First-principles data

## trigonal SiSb4S7 (P-3m1, trigonal)
vdW-DF3-opt2 results
computed VBM–CBM gap: 0.24 eV